Simulation summary

Hf$_5$Pb (space group Cmmm), lattice fixed to that of Nb$_5$Pb
functional: r²SCAN
mean nearest-neighbour (NN) spacing: 2.855 angstrom
avg. 1NN shell distance (Hf site): 3.069 angstrom

HfSiC$_2$ (space group R3m), lattice fixed to that of TiSiC$_2$
functional: r²SCAN
mean nearest-neighbour (NN) spacing: 1.913 angstrom
avg. NN distance at the Hf site (4 neighbors): 2.050 angstrom

Sr$_2$LaTaO$_6$ (space group R$\bar{3}$), lattice fixed to that of Ca$_2$LaTaO$_6$
functional: HSE06
mean nearest-neighbour (NN) spacing: 2.102 angstrom
avg. NN distance at the Sr site (6 neighbors): 2.605 angstrom

ordered GaSb$_{0.5}$As$_{0.5}$ (space group P$\bar{6}$m2), lattice fixed to that of Al$_2$SbAs
functional: r²SCAN
mean nearest-neighbour (NN) spacing: 2.688 angstrom
avg. 1NN shell distance (Ga site): 2.775 angstrom

RuNi$_3$Cu$_4$ (space group Cmm2), under +2.25% shear between [010] and [100]
functional: PBEsol
mean nearest-neighbour (NN) spacing: 2.460 angstrom
minimum first-shell distance around Ru: 2.434 angstrom
distance from ruthenium to the furthest atom in its first coordination sphere: 2.605 angstrom

Mo$_2$NbW$_5$ (space group Cmmm), lattice fixed to that of Ta$_2$NbW$_5$
functional: r²SCAN
mean nearest-neighbour (NN) spacing: 2.770 angstrom
avg. NN distance at the Mo site (8 neighbors): 2.775 angstrom

PbO$_2$ (lead dioxide) (space group Pnma), (010) biaxial strain, ε$_∥$ = +1.5%, ε$_⊥$ = 0
functional: r²SCAN
mean nearest-neighbour (NN) spacing: 2.229 angstrom
minimum first-shell distance around Pb: 2.214 angstrom
distance from lead to the furthest atom in its first coordination sphere: 2.345 angstrom

Rb$_2$Sn$_2$O$_3$ (space group R$\bar{3}$m), under +3.6% shear between [1$\bar{1}$00] and [0001]
functional: PBEsol
mean nearest-neighbour (NN) spacing: 2.332 angstrom
minimum first-shell distance around O: 2.054 angstrom
distance from oxygen to the furthest atom in its first coordination sphere: 2.061 angstrom

Ta4VWMn2 (space group P4/mmm), +3% biaxial strain in the (001) plane, other dimensions held
functional: r²SCAN
mean nearest-neighbour (NN) spacing: 2.744 angstrom
minimum first-shell distance around Mn: 2.724 angstrom
distance from manganese to the furthest atom in its first coordination sphere: 2.732 angstrom

La$_2$Ni$_2$In (space group P4/mbm), (100) biaxial strain, ε$_∥$ = +3.6%, ε$_⊥$ = 0
functional: r²SCAN
mean nearest-neighbour (NN) spacing: 2.812 angstrom
minimum first-shell distance around La: 3.045 angstrom
distance from lanthanum to the furthest atom in its first coordination sphere: 3.072 angstrom

BaVI$_4$ (space group P2/m), two-up, one-down spin sequence
functional: rev-vdW-DF2
mean nearest-neighbour (NN) spacing: 2.975 angstrom

CaZnAsI (space group R$\bar{3}$m), under +5.4% shear between [1$\bar{1}$00] and [0001]
functional: r²SCAN+D3(BJ)
mean nearest-neighbour (NN) spacing: 2.788 angstrom
minimum first-shell distance around Zn: 2.540 angstrom
distance from zinc to the furthest atom in its first coordination sphere: 2.566 angstrom

WCrO$_6$, 2D form, lattice fixed to that of WMoO$_6$
functional: r²SCAN
mean nearest-neighbour (NN) spacing: 1.731 angstrom
distance between the outermost atomic planes: 6.006 angstrom
avg. NN distance at the Cr site (5 neighbors): 1.855 angstrom

Cu2ZnGeSe4 (space group Pmn21), +1.6% biaxial strain in the (100) plane, other dimensions held
functional: r²SCAN
mean nearest-neighbour (NN) spacing: 2.425 angstrom
minimum first-shell distance around Cu: 2.420 angstrom
distance from copper to the furthest atom in its first coordination sphere: 2.450 angstrom

Sc$_3$CuSiS$_7$ (space group P6$_3$), under +3.38% shear between [1$\bar{1}$00] and [11$\bar{2}$0]
functional: r²SCAN
mean nearest-neighbour (NN) spacing: 2.248 angstrom
minimum first-shell distance around Cu: 2.173 angstrom
distance from copper to the furthest atom in its first coordination sphere: 2.183 angstrom

Fe (space group Fm-3m), +2.4% shear strain between [001] and [110]
functional: PBEsol
mean nearest-neighbour (NN) spacing: 2.386 angstrom
minimum first-shell distance around Fe: 2.386 angstrom
distance from iron to the furthest atom in its first coordination sphere: 2.427 angstrom

InMnGaF$_6$ (space group P312)
functional: PBEsol
remark: doubtful
mean nearest-neighbour (NN) spacing: 2.029 angstrom

LN-type zinc metatitanate, under uniaxial strain of +3.6% in the [0001] direction, other dimensions fixed
functional: HSE06
mean nearest-neighbour (NN) spacing: 1.888 angstrom
minimum first-shell distance around Zn: 2.051 angstrom
distance from zinc to the furthest atom in its first coordination sphere: 2.249 angstrom

Y$_2$Pt$_3$Pd$_3$ (space group Pmmm), (001) biaxial strain, ε$_∥$ = +3%, ε$_⊥$ = 0
functional: r²SCAN
mean nearest-neighbour (NN) spacing: 2.943 angstrom
minimum first-shell distance around Pd: 2.941 angstrom
distance from palladium to the furthest atom in its first coordination sphere: 2.970 angstrom

Rb2GeClBr5 (space group I4mm), +2.4% biaxial strain in the (001) plane, other dimensions held
functional: HSE06
mean nearest-neighbour (NN) spacing: 2.736 angstrom
minimum first-shell distance around Ge: 2.293 angstrom
distance from germanium to the furthest atom in its first coordination sphere: 2.492 angstrom

Fe$_2$CoNiGe$_8$ (space group Immm), (010) biaxial strain, ε$_∥$ = +1.6%, ε$_⊥$ = 0
functional: PBEsol
mean nearest-neighbour (NN) spacing: 2.305 angstrom
minimum first-shell distance around Ni: 2.301 angstrom
distance from nickel to the furthest atom in its first coordination sphere: 2.368 angstrom

ZnHfNbC (space group P2/m), lattice fixed to that of MgHfNbC
functional: r²SCAN
mean nearest-neighbour (NN) spacing: 2.440 angstrom
avg. NN distance at the Zn site (12 neighbors): 3.179 angstrom

LaIrPdSb$_2$ (space group P4/nmm), under uniaxial strain of -4.5% in the [001] direction, other dimensions fixed
functional: r²SCAN
mean nearest-neighbour (NN) spacing: 2.743 angstrom
minimum first-shell distance around Ir: 2.539 angstrom
distance from iridium to the furthest atom in its first coordination sphere: 2.586 angstrom

SnCd$_3$SeTe$_3$ (space group Amm2), under +4.5% shear between [100] and [010]
functional: HSE06
mean nearest-neighbour (NN) spacing: 2.809 angstrom
minimum first-shell distance around Cd: 2.696 angstrom
distance from cadmium to the furthest atom in its first coordination sphere: 2.988 angstrom